Task: estimate the r²SCAN+rVV10 result for orthorhombic Cu2MgSiS4(010) deposited on orthorhombic InBr(010).
Answer: ideal work of separation (W_sep) 0.32 J m⁻², minimum interfacial distance 2.72 Å and dipole potential step across the interface 0.31 eV

Q: What does r²SCAN+rVV10 give for K(110) on B-ended MgB2(10−14) (aluminium diboride structure)?
A: The separation work is 1.10 J m⁻², the adhesion energy W_ad (capped at twice the metal's surface energy) is 0.26 J m⁻², the equilibrium wetting angle θ_eq is 0 ° and the separation between the metal and substrate slabs is 1.61 Å.

Q: What does a dielectric-dependent hybrid with spin–orbit coupling give for β-Al0.5In0.25Ga1.25O3/β-Al0.25Ga1.75O3 on a (001) β-In0.25Ga1.75O3 substrate (remark: this method failed a lab check: barrier for holes)?
A: The valence-band edge of β-Al0.5In0.25Ga1.25O3 above that of β-Al0.25Ga1.75O3 is 0.033 eV.

Task: estimate the r²SCAN+rVV10 with HSE06 band edges result for a cubic CuCl(110)/tetragonal ZnGeP2(110) heterostructure (remark: this method missed its lab check).
Answer: valence-band edge of CuCl above that of ZnGeP2 -0.27 eV and conduction-band edge of CuCl above that of ZnGeP2 0.22 eV

Q: What does r²SCAN+rVV10 give for a tetragonal CuAlSe2(110)/cubic ZnS(110) heterostructure?
A: The valence-band edge of CuAlSe2 above that of ZnS is 1.32 eV.

Task: estimate the r²SCAN+rVV10 with HSE06 band edges result for the Mo(100)/1L-ZrS3 junction (remark: the sheet didn't stay whole; this method failed a lab check: a barrier's change between two contacts, against spectra).
Answer: electron barrier height 0.115 eV and hole barrier height 1.908 eV

Q: What does r²SCAN+rVV10 give for cubic Cu(110) deposited on rhombohedral AlF3(01-12)?
A: The minimum interfacial distance is 2.04 Å and the dipole potential step across the interface is -0.24 eV.

Task: estimate the r²SCAN+rVV10 result for tetragonal HfSiS(001) deposited on cubic MgTe2(100).
Answer: minimum interfacial distance 3.08 Å and dipole potential step across the interface 0.31 eV

Q: What does r²SCAN+rVV10 give for orthorhombic Cu2HgSiSe4(110) deposited on hexagonal Zr2N2S(0001)?
A: The ideal work of separation (W_sep) is 0.44 J m⁻², the minimum interfacial distance is 1.95 Å and the dipole potential step across the interface is 0.16 eV.

Task: estimate the r²SCAN+rVV10 result for tetragonal Ta2Ni(110) deposited on cubic MgPd(110).
Answer: ideal work of separation (W_sep) 3.55 J m⁻², minimum interfacial distance 2.58 Å and work function of Ta2Ni minus that of MgPd -0.24 eV

Q: What does r²SCAN+rVV10 give for cubic Ir(111) deposited on trigonal SrMg2Bi2(0001) (remark: this method failed a lab check: work of separation)?
A: The ideal work of separation (W_sep) is 2.24 J m⁻².

Task: estimate the r²SCAN+rVV10 result for tetragonal CaCrO4(100) deposited on tetragonal MgF2(100).
Answer: ideal work of separation (W_sep) 0.31 J m⁻², minimum interfacial distance 2.09 Å and dipole potential step across the interface -0.65 eV

Q: What does r²SCAN with HSE06's opening give for the amorphous-SiO2/mostly crystalline HfO2 interface with an oxide layer of Dy and Sc in a 75:25 ratio (remark: a learned potential made the glass; 4f levels left out)?
A: The calculated electronic band gap of the slab model is 4.986 eV.

Q: What does r²SCAN+rVV10 give for the Td-WTe2/1L-antimonene junction?
A: The unrelaxed interfacial cleavage energy is 0.224 J m⁻², the sheet-to-surface distance is 3.544 Å, the contact work function is 4.719 eV and the VL shift on addition of the two-dimensional layer is 0.043 eV.

Task: estimate the r²SCAN+rVV10 result for orthorhombic ScAlN2(110) deposited on W(110) (Im-3m) (remark: this method missed its lab check).
Answer: out-of-plane static permittivity of the film's bulk crystal 10.3 and ion-clamped dielectric constant of the film's bulk crystal perpendicular to the film plane 5.37

Task: estimate the r²SCAN+rVV10 result for cubic Pd3Sn(110) deposited on rhombohedral Bi(0001).
Answer: ideal work of separation (W_sep) 2.04 J m⁻², minimum interfacial distance 2.78 Å and work function of Pd3Sn minus that of Bi 0.19 eV